Calculated properties

Formula & Space group & Case & Functional & Remark & Result \\
\hline
VTaTe$_{4}$Se$_{4}$ & P2, No. 3 & - & PET-OMat-S (machine-learned potential) & - & E$_{form}$ -0.35 eV atom⁻¹ \\
B$_{4}$N$_{3}$P & R-3m, No. 166 & isolated sheet, thickness of 3 layers & PBE+D3(BJ) & doubtful & E$_{vac}$ − E$_{CBM}$ 3.15 eV \\